We ran ωB97X-D3(BJ) on the product complex of the gas-phase ligand exchange Ir(acac)(cod) + Al(CH3)3 → Ir(CH3)(cod) + Al(acac)(CH3)2 (singlet; acac: acetylacetonate, cod: 1,5-cyclooctadiene) and found that its Ir-O distance (bond that the reaction breaks) is 3.42 Å, its Ir-O Mayer bond order (bond that the reaction breaks) is 0.00, its Al-C distance (bond that the reaction breaks) is 2.90 Å, its Al-C Mayer bond order (bond that the reaction breaks) is 0.18, its Ir-C distance (bond that the reaction forms) is 2.08 Å and its Ir-C Mayer bond order (bond that the reaction forms) is 0.89. When the gas-phase conversion of IrCl3 to Ir(HCOO)Cl2 via protonolysis by HCOOH with release of HCl is calculated with ωB97X-D3(BJ), the Ir-O distance (new bond in the first product) is 2.08 Å, the Ir-O Mayer bond order (new bond in the first product) is 1.05, the Hirshfeld charge on the Ir in the first product is 0.33 e, the H-Cl distance (new bond in the second product) is 1.28 Å and the H-Cl Mayer bond order (new bond in the second product) is 0.99.